Computed values

When a (11-1)-oriented surface of vendidaite (Al2(SO4)(OH)3Cl·6H2O) (terminated by O (out of OH2) over H, 2 H (out of OH2) and H) is calculated with r2SCAN+rVV10, the displacement of surface oxygen atoms away from the middle of the slab is -0.80 Å.
When the (0001) surface of YRh4Ga2Al in R-3m (ending in Rh over Ga and, on the other side, ending in Y over Rh) is calculated with r²SCAN, the mean specific surface energy is 1.59 J m-2 and the average isotropic surface stress (positive = tensile) is 3.2 N/m.
When the (100) surface of CaCuCrS3 in P21/m (ending in Cu over S) is calculated with r²SCAN, the magnetization integrated within the sphere around each topmost Cr atom is 2.77 Bohr magnetons.
When B2S3 in R-3c is calculated with r2SCAN+rVV10, the first-neighbor distance r(B–S) is 1.82 Å.
When the Zr_La–V_La center in hexagonal lanthanum(III) oxide in P-3m1 is calculated with r²SCAN (remark: the host may rearrange around Zr_La–v_La(0)), the metastable acceptor ionization energy (0/−) is 1.23 eV.
When the (101) surface of Ca5Ge3 in I4/mcm (ending in Ca over Ge) is calculated with r²SCAN, the E_vac − E_F is 3.29 eV.
When a (11-1)-oriented surface of Al2Ge2O7 in C2/c (terminated by 2 O over AlO) is calculated with r²SCAN, the unoccupied surface-state depth (E_c − E_ss) is 0.18 eV and the mean in-plane tensile surface stress is 2.4 N/m.
When a (211)-oriented surface of bcc vanadium metal (terminated by V over V) is calculated with r²SCAN, the displacement of surface vanadium atoms away from the middle of the slab is -0.20 Å.
We ran r2SCAN+rVV10 on a (01-1)-oriented surface of C10H18Cu2N4O10 in P-1 (terminated by H (out of H2O2) over O (out of NHO), H, half a layer of H, H, N, NH (out of NHO), Cu, HO2 (out of H2O2) and H, from the bulk band edges) and found that its VBM depth below vacuum is 5.09 eV.
When C7H6CuN5 in P2_1 is calculated with r2SCAN+rVV10, the exfoliation energy is 17.1 meV/Å², the E_exf per atom is 24 meV/atom, the ionisation energy I of the free-standing layer is 3.56 eV and the monolayer electron affinity is 1.75 eV.
We ran r2SCAN+rVV10 on Ni2Te3 in R-3m and found that its calculated monolayer energy gap is 0.00 eV.
We ran HSE on the (0001) surface of GaAlO3 in R32 (ending in Ga over 3 O, from the bulk band edges) and found that its VBM depth below vacuum is 7.65 eV.
When the random-alloy phase of ScAs0.267Sb0.733 in Fm-3m is calculated with r2SCAN+rVV10, the energy of mixing is 25.0 meV/atom, the Ω (regular solution model) is 0.256 eV per shared site, the mass density is 5.37 g/cm3 and the excess volume over the linear Vegard interpolation between end members is 0.2 %.
When H_i in silver indium tungsten oxide in P2/c is calculated with r2SCAN with HSE06 band edges, the (+/0) thermodynamic transition level above the valence band edge is 2.80 eV and the donor ionization energy (+/0) is 0.72 eV.
When N_S in barium hexathiodiphosphate(IV) in P2_1/c (4e site (0.14, 0.21, 0.96)) is calculated with r2SCAN+rVV10 with HSE06 band edges, the (+/0) thermodynamic transition level above the valence band edge is 0.85 eV, the donor ionization energy (+/0) is 3.45 eV, the acceptor ionization energy (0/−) is 1.32 eV and the (0/−) thermodynamic transition level below the conduction band edge is 2.98 eV.
We ran r²SCAN on a (100)-oriented surface of AgV3O8 in P2_1/m (terminated by O over O and VO, from the bulk band edges) and found that its electron affinity is 6.15 eV.
We ran r2SCAN+rVV10 on V_Rb× in Rb2MnS2 in Ibam (Rb-rich conditions) and found that its formation energy without structural relaxation is 3.12 eV.
We ran HSE on the C_N–Sc_Ga center in wurtzite gallium(III) nitride in P6_3mc and found that its E_b for E_F = E_v + E_g/2 (energy cost of separating the pair) is -0.47 eV, its E_b for n-type limit, E_F = E_c (energy cost of separating the pair) is -0.47 eV and its E_b for neutral pair from neutral constituents (energy cost of separating the pair) is 0.16 eV.
When interstitial Se in LiTbSe2 in R-3m (in the growth that favours it most) is calculated with r2SCAN with HSE06 band edges (remark: further charges may be stable), the charge-state +2 formation energy (E_F at the VB maximum) is 0.84 eV, the charge-state +1 formation energy (E_F at the VB maximum) is 1.30 eV, the charge-state 0 formation energy (E_F at the VB maximum) is 1.65 eV and the charge-state -2 formation energy (E_F at the VB maximum) is 6.00 eV.
When V_Ag× in Ag6SiO4(SO4) in I4_1/amd (Wyckoff 8e, x = 0, y = 0.25, z = 0.11, silver-rich growth conditions) is calculated with r²SCAN, the formation energy without structural relaxation is 0.73 eV.
When N_As in Ba3Si2As4 in C2/c (Wyckoff position 8f (0.25, 0.2, 0.29)) is calculated with r2SCAN+rVV10 with HSE06 band edges, the (+/0) thermodynamic transition level above the valence band edge is 0.13 eV and the donor ionization energy (+/0) is 1.19 eV.
When O_Cl in perchloronaphthalene in P2_1/c (4e site (0.25, 0.57, 0.26)) is calculated with r2SCAN+rVV10 with HSE06 band edges, the 0–0 transition energy for hole capture starting from charge state -1 is 1.86 eV, the lattice relaxation energy for hole capture by the -1 charge state is 0.13 eV, the mean phonon energy of the q → q + 1 hole-capture transition with q = -1 is 111 meV, the crossing-point barrier for nonradiative multiphonon hole capture by the center in charge state -1 is 5.63 eV, the PL peak position for radiative hole capture by the -1 charge state is 1.73 eV and the emission linewidth at 300 K for hole capture by the -1 charge state is 0.29 eV.
When Co_Mg in MgAl2Se4 in R-3m (growth conditions giving the lowest defect formation energy) is calculated with r2SCAN+rVV10 with HSE06 band edges, the formation energy for E_F in the middle of the band gap is 0.28 eV.
When Sm_Cs in CsSmSiS4 in P2_12_12_1 is calculated with HSE (remark: 4f levels left out), the (2+/+) thermodynamic transition level above the valence band edge is 2.36 eV, the (2+/+) thermodynamic transition level below the conduction band edge is 1.46 eV, the (+/0) thermodynamic transition level above the valence band edge is 2.99 eV and the donor ionization energy (+/0) is 0.83 eV.